Task: estimate the LAK on r2SCAN geometries result for P-doped Si₃Ge (P-4m2, 0.521% of Si sites substituted, 1.9×10²⁰ cm⁻³) (ordered alloy, periodic neutral doping, site next to 4 Si atoms, host r2SCAN lattice (no dopant-induced strain), site symmetry -42m, without spin-orbit coupling) (remark: not checked against measurements; another form is close in energy, and other methods may prefer it).
Answer: energy of the conduction-band valley on the Γ→Z line at 0.33 of its length relative to the CB minimum, undoped host 0.156 eV and change upon doping in the energy offset from the CBM of the conduction valley at fractional position 0.33 on the path from Γ to Z -0.009 eV

Task: estimate the r2SCAN meta-GGA result for ZrAl₃ in I4/mmm (D0₂₃, [001] tension, lattice free to relax in all other stress components) (remark: past the first instability in r2SCAN).
Answer: true stress in tension at 15% strain 20.7 GPa, true stress in tension at 17.5% strain 21.3 GPa, true stress in tension at 20% strain 21.2 GPa and true stress in tension at 22.5% strain 18.9 GPa

Q: What does PBEsol on rescaled r2SCAN geometries give for the Si-H pair (Si on Ru's site and interstitial H) in Ru in P63/mmc (96-site supercell, 4.46 Å apart, sharing 1 host neighbour, H beside 6 Ru) (remark: not checked against measurements)?
A: The binding energy (positive for attraction) is 0.003 eV.

Task: estimate the PBEsol ΔSCF on r2SCAN+rVV10 geometries result for a C atom (in C3H9ClSbSeSi; bonded to 3 H and Si; one of 3 alike) of the adsorbed product of the step O-SbCl2* + Se(SiMe3)2 → O-SbCl(Se(SiMe3))* + SiMe3Cl (earlier: SbCl3 binds at O-H and loses Cl as HCl) on α-cristobalite SiO₂(101) slab with single (Q3) silanols at a coverage of 4.9 nm⁻² (θ = 0.61 nm⁻²) (remark: not checked against measurements; the product may have lower forms; less sure, as electrons probably drifted into a level that the hole pulls down).
Answer: core-level C 1s binding-energy shift (relative to C bonded to 3 H and Si in gaseous Se(SiMe3)2) -0.29 eV

Task: estimate the harmonic transition-state theory on optB88-vdW//rev-vdW-DF2 result for the reaction Si2H6* → 2 SiH3* on Ir(111) precovered with 2.5 Me-amd per nm² (1.61 nm² cell, Me-amd: N,N'-dimethylacetamidinate) (remark: the same calculation in rev-vdW-DF2 missed its lab check on clean surfaces' barriers; the path may rise further; any barrier to entering the layer is left out; only an estimate, as no saddle converged).
Answer: base-10 logarithm of the reaction probability per incident gas molecule at 300 °C, if not blocked by the layer -4.7

Q: What does DFT (PBEsol) give for B diffusion along the Σ13 (431)[-111] symmetric tilt grain boundary in bcc W (remark: the same calculation in r2SCAN missed its lab check)?
A: The Q = E_f + E_m along [1̄11] (E_f = 0 if no defect must form) is 0.95 eV, the Q = E_f + E_m along [25̄7] (E_f = 0 if no defect must form) is 3.09 eV, the change in diffusion activation energy from bulk to boundary (direction of lowest activation energy) is -0.66 eV and the E_a,gb(min) − E_a,bulk + ΔE_seg is -3.89 eV.

Q: What does PBEsol on HSE06 geometries give for a nearest-neighbor C_O–W_Hf pair in monoclinic HfO₂ in P2₁/c (charge -1, spin 1/2, on the O site with 4 Hf at a mean 2.20 Å, about C1 symmetry, nucleus: O with 1 W at 2.00 Å and 2 Hf at 2.05 to 2.12 Å, 2.0 Å from the atom with the most spin)?
A: The ¹⁷O hyperfine coupling (A_xx + A_yy + A_zz)/3 is 4.65 MHz, the anisotropic ¹⁷O hyperfine coupling constant b (A∥ = a + 2b) is -5.02 MHz, the C_Q(¹⁷O) is -2.16 MHz and the Voronoi spin population of the atom is 0.061 electrons.

Q: What does DD-r2SCAN give for a nearest-neighbor P_Ge–V_Si pair in zinc-blende SiGe in F4̄3m (ordered alloy, total magnetic moment 0 μB for q = +1 and 1 μB for q = 0) (remark: the carrier changes its orbital on the way; such barriers missed their lab check, and real ones can be far lower)?
A: The Marcus barrier height for electron trapping at the defect with charge +1 is 2.20 eV, the classical hole capture barrier at charge 0 from the configuration coordinate diagram is 0.00 eV and the E_b (Marcus), hole capture, q = 0 is 0.00 eV.

Q: What does PBEsol on HSE06 geometries give for a nearest-neighbor La_Al–Oᵢ pair in alpha-Al₂O₃ (charge +1, spin 1/2, about C1 symmetry, nucleus: Al with 6 O at 1.77 to 1.96 Å, 1.78 Å from the atom with the most spin)?
A: The ²⁷Al C_Q is -10.3 MHz and the Voronoi spin population of the atom is -0.001 electrons.

Q: What does HISS give for Cu on Ti's site in anatase TiO2 in I41/amd (net spin 3 μB at charge 0 and 2 μB at charge -1) (remark: the same atoms are lower as another defect; a real capture probably passes through an excited state; from an extrapolated curve; such barriers missed their lab check, and real ones can be far lower)?
A: The electron capture barrier E_b (classical, CCD, initial charge state q = 0) is 1.66 eV.

Q: What does HSE06 hybrid DFT give for carbon on the hafnium site near the interface of a-HfO₂ on a-SiO₂ (0.1 Å into the amorphous SiO2 from interface 2, at a site bonded to 7 O, Fermi level at the VBM of amorphous HfO2, against graphite and hcp Hf) (remark: one site in one model; includes a wider rearrangement of the stack; a hybrid's energy for a metal is a doubtful reference; not checked against measurements)?
A: The formation energy (q = +1) is 7.08 eV.

Q: What does DFT (PBEsol) give for a nearest-neighbor C_S–V_S pair in 2H-WS₂ (2H polytype, at the measured lattice, charge -1, Cs but nearly C3v symmetry, local vibrational mode: the highest of 3)?
A: The mode frequency (harmonic) is 764 cm^-1.